First-principles data

1. H/Si(100)-(2×1) at 1 ML coverage (one H on each dimerized Si), band of the antisymmetric Si-O stretch of O bonded to C and Si (mixed with the O-C stretch of CH3 bonded to O; one mode per cell) at the reacting site after the step Si-H* + SiPh(OMe)3 → Si-SiPh(OMe)2* + MeOH, 1.2 nm² cell: r2SCAN+rVV10 (remark: not checked against measurements; the product may have lower forms) infrared intensity (per cell, field normal to the surface) 12 km/mol
2. bare Ru(0001), band of the rock of CH3 bonded to O (2 modes per cell) at the reacting site before the step OMe* → O* + CH3* (earlier: OMe is adsorbed alone), 1.0 nm² cell: PBEsol (remark: not checked against measurements) infrared intensity (per cell, field normal to the surface) 0.0 km/mol
3. α-cristobalite SiO2(101) with a single-silanol density of 4.9 nm⁻², band of the O-C stretch of CH2 bonded to C and O (mixed with the rock of CH3 bonded to C; the 2nd highest in wavenumber of 3 such; one mode per cell) at the reacting site after the step O-H* + Hf(OEt)4 → O-Hf(OEt)3* + EtOH, 1.6 nm² cell: PBEsol (remark: not checked against measurements; the product may have lower forms) infrared intensity (per cell, field normal to the surface) 2.1 km/mol
4. amorphous InGaZnO4 with 6.9 OH per nm², band of the In-O stretch of OH bonded to Ga and In (mixed with the skeletal bend at OH bonded to Ga and In; skeletal bend at Mo bonded to Cl and four O; one mode per cell) at the reacting site before the step O-MoO2Cl* + H2O → O-MoO2(OH)* + HCl (earlier: MoO2Cl2 binds at O-H and loses Cl as HCl), 1.2 nm² cell: PBEsol (remark: not checked against measurements; one small patch, and a learned potential made the glass; less sure, as it couples to atoms that were held; rough, from few k-points) infrared intensity (per cell, summed over both in-plane directions) 110 km/mol